Calculated properties

Calculations on a Cr dopant on a Mn site (7-fold site) in MnSe (space group No. 25) (substitution level 1/12) with SevenNet-0 (machine-learned potential) (remark: doubtful: the cells may differ in a second way, such as a distortion that only some of them made, so their differences needn't come from the stated change) yield a ΔE_sub of -0.59 eV.

With r2SCAN+D3(BJ), we obtain for BiSbTe3 (space group R3m) a calculated E_g of 0.47 eV.